Simulation summary

| Compound | Space group | Case | Functional | Remark | Result |
|---|---|---|---|---|---|
| tin germanide Sn2Ge5 | P-1, No. 2 | neutral vacancy on the Sn sublattice (next to 2 Ge and 2 Sn), Sn-rich case, periodic cell with 28 atoms | PET-OMat-S (machine-learned potential) | - | defect formation energy 1.60 eV |
| rubidium lithium molybdenum oxide RbLiMoO4 | Cc, No. 9 | Li-site Na, on 1 of 4 sublattice sites | HSE06 | - | substitution energy 0.81 eV |
| GaAl4AsSb4 | R3m | (11-20) surface, 8.6 Å film | HSE06 | - | theoretical smallest direct gap 1.760 eV |
| vanadium molybdenum carbide VMo2C2 | R-3m, No. 166 | - | PET-OMat-S (machine-learned potential) | - | shear modulus (Hill average) 115.0 GPa; Young's modulus (Hill average) 300.9 GPa; elastic constant C11 455.1 GPa; elastic constant C12 146.3 GPa; elastic constant C13 191.0 GPa; elastic constant C33 387.7 GPa |
| intermetallic Sc3PtGa2Al3 | P-62m, No. 189 | neutral Sc on the Al site, calculated in a cell of 27 atoms | HSE06 | doubtful: the average over energy may be far from the value at the Fermi level itself, and can even change the other way | density of states within about 0.4 eV of the Fermi level 0.223 states/eV per atom |
| palladium tin germanide Pd5SnGe | P4/mmm, No. 123 | neutral vacancy on the Pd sublattice (11-fold site), 28-atom supercell, elemental reference states | PET-MAD-S 1.6 (machine-learned potential) | - | defect formation energy 1.39 eV |
| TiPo | P63/mmc | (10-10) surface, 9.7 Å film | r2SCAN | - | density of states within about 0.2 eV of the Fermi level 0.987 states/eV per atom |
| H2HgNCl | Pmma, No. 51 | neutral vacancy on the N sublattice, 40-atom supercell, elemental reference states | PBEsol+D3(BJ) | doubtful: it includes the strain energy of another functional's geometry | defect formation energy 3.79 eV |
| Co3AgCu3 | I4mm | Li substituting for Cu (next to 4 Co and 8 Cu), 1 in 15 | r2SCAN | - | density of states within about 0.4 eV of the Fermi level 0.520 states/eV per atom; spin polarisation near the Fermi level -50.03 %; net spin moment of the cell 27.61 μB; largest spin moment on one atom 1.949 μB |
| TaIr4Al5 | P4/mmm | - | HSE06 | doubtful: it includes the strain energy of another functional's geometry | energy of formation -1.00 eV/atom |
| intermetallic LaAgPb | - | (11-20) surface slab, thickness ~7 Å, Mg replacing the outermost Ag atoms | HSE12+SOC | doubtful: this k-mesh is coarse for a metal | work function 3.59 eV |
| manganese cobalt germanide MnCoGe | Pnma, No. 62 | (010) surface plane, 5.6 Å thick film | HSE06 | doubtful: it includes the strain energy of another functional's geometry | surface energy 1.10 J/m2 |
| famatinite Cu3SbS4 | - | Cu-site Hg (site 1 of 2), on 1 of 12 sublattice sites | r2SCAN-L | - | density of states within about 0.4 eV of the Fermi level 0.322 states/eV per atom |
| Ba2F2BrI | P4mm, No. 99 | Br-site S, on 1 of 4 sublattice sites | N12 | doubtful: it includes the strain energy of another functional's geometry | substitution energy 2.76 eV |
| intermetallic V8Mo | I4/mmm, No. 139 | (100) surface plane, 17.9 Å thick film | r2SCAN | - | mean distance to the nearest neighbour 2.539 Å; distance between the film's outermost nuclei 16.17 Å; shortest distance between two atoms 2.450 Å |
| lithium bromide LiBr | F-43m, No. 216 | Br-site I, on 1 of 27 sublattice sites | MACE-MPA-0 (machine-learned potential) | - | substitution energy 0.71 eV |